Computed values

ruthenium monoaluminide in #221, germanium diffusion via vacancies, initial configuration Ge on Ru site plus V(Ru), ground-state pair has Ge shifted to the Al site by r²SCAN (remark: not checked against measurements; an upper bound; activation energies built on it missed their lab check) → migration energy for three-dimensional diffusion 2.31 eV, E_saddle,max (solute hops) − E_min (solute–vacancy pair) 1.95 eV
moly disilicide in #139, Fe_{i} migration by r²SCAN (remark: not checked against measurements) → migration barrier within the (001) plane 2.70 eV, migration energy for three-dimensional diffusion 2.91 eV
diffusion of the interstitial H along the coincidence interface of B20 CoSi(001) with Ti-terminated TiN(111), periodic interface cell with 6:15 surface cells, 0° between the lattices, TiN strain 1.5% × -2.4% by r²SCAN (remark: this method missed its lab check; an idealized interface; the host has moments that may be an artifact; not relaxed in its magnetic state; r2SCAN probably overstates its magnetism; the interface was relaxed in a higher electronic state) → migration barrier E_m, [100] direction 0.87 eV, migration barrier E_m, [010] direction 0.94 eV, excess migration barrier over bulk for the easiest direction -0.08 eV, migration barrier in the easiest direction minus the bulk's, plus the segregation energy -1.27 eV
hafnium(IV) carbide in #225, ruthenium diffusion via vacancies, substitutional on the Hf site, paired with V_Hf by HSE06 on r2SCAN geometries (remark: not checked against measurements; a lower path may be missing; a hybrid on so coarse a k-mesh is unreliable in a metal; activation energies built on it missed their lab check) → migration energy for three-dimensional diffusion 4.83 eV
diffusion of the pair of substitutional P and a vacancy on Si sites along the (103)[010] symmetric tilt grain boundary in C11b WSi2 by RPBE (remark: not checked against measurements) → migration barrier E_m, [010] direction 1.56 eV, migration barrier E_m, [-301] direction 1.81 eV, excess migration barrier over bulk for the easiest direction 0.67 eV, migration barrier in the easiest direction minus the bulk's, plus the segregation energy -0.38 eV
titanium carbosilicide in #194, yttrium diffusion via vacancies, substitutional on the Si site, paired with V_Si by r²SCAN (remark: not checked against measurements; activation energies built on it missed their lab check) → migration barrier within the (001) plane 1.00 eV, E_saddle,max (solute hops) − E_min (solute–vacancy pair) 1.00 eV
titanium disilicide in #63, Pd_{i} migration, axes a < c < b by optB86b-vdW on r2SCAN geometries (remark: not checked against measurements) → migration barrier within the (010) plane 2.45 eV, upper bound on the 3D migration barrier 3.27 eV, solution energy at the highest saddle point, relative to bulk Pd 4.06 eV
columbium carbide in #225, beryllium diffusion via vacancies, substitutional on the Nb site, paired with V_Nb by PBEsol on r2SCAN geometries (remark: not checked against measurements; the ideal crystal is unstable in this method; activation energies built on it missed their lab check) → migration energy for three-dimensional diffusion 3.07 eV, E_saddle,max (solute hops) − E_min (solute–vacancy pair) 1.86 eV
Nb4N3 in #139, Ag_{i} migration by optB86b-vdW on r2SCAN geometries (remark: not checked against measurements) → migration barrier within the (001) plane 3.39 eV, upper bound on the 3D migration barrier 4.13 eV, solution energy at the highest saddle point, relative to bulk Ag 8.95 eV
hafnium(IV) silicate in #141, Pd_{i} migration, path: the lowest for long-range travel along one line, charge 0 by HSE (remark: not checked against measurements) → E_mig 0.05 eV, pressure derivative of the migration barrier, dE_m/dP -0.5 Å3, strain derivative of the migration barrier for biaxial strain in the (001) plane (tensile positive) 5 meV/%, strain derivative of the migration barrier for uniaxial stress along [100] (tensile strain positive) 2 meV/%
dinickel silicide in #62, interstitial vanadium diffusion, c > a > b by r²SCAN (remark: not checked against measurements) → activation energy for migration in the [010] direction 1.28 eV, migration energy for three-dimensional diffusion 1.66 eV, solution energy at the highest saddle point, relative to bulk V 4.64 eV
diffusion of the Al self-interstitial along the coincidence interface of RuAl(110) with O-terminated α-quartz SiO2(0001), matched at 10:6 surface cells, rotated by 0°, SiO2 strained by 1.1% and -1% by r²SCAN (remark: this method missed its lab check; an idealized interface; the host has moments that may be an artifact; not relaxed in its magnetic state; the interface was relaxed in a higher electronic state) → migration barrier E_m, [001] direction 2.05 eV, migration barrier E_m, [1-10] direction 1.86 eV
platinum dialuminide in #225, aluminum vacancy diffusion, matrix self-diffusion by r²SCAN (remark: not checked against measurements; activation energies built on it missed their lab check) → migration energy for three-dimensional diffusion 1.04 eV
cubic diamond (carbon), carbon-vacancy-assisted migration of carbon-site sulfur, path: the lowest for long-range travel, charge 0 by r²SCAN → E_mig 7.89 eV
vanadium(III) nitride in #187, Ag_{i} migration by RPBE on r2SCAN geometries (remark: not checked against measurements; a lower path may be missing) → migration energy for three-dimensional diffusion 1.31 eV, solution energy at the highest saddle point, relative to bulk Ag 15.79 eV, migration barrier for purely interstitial diffusion, without occupying a host lattice site 1.25 eV
Ru2Al3 in #139, sodium diffusion via vacancies, substitutional on the Ru site, paired with V_Ru by PBEsol on r2SCAN geometries (remark: not checked against measurements; an upper bound; activation energies built on it missed their lab check) → migration barrier within the (001) plane 3.42 eV, upper bound on the 3D migration barrier 6.72 eV, E_saddle,max (solute hops) − E_min (solute–vacancy pair) 1.67 eV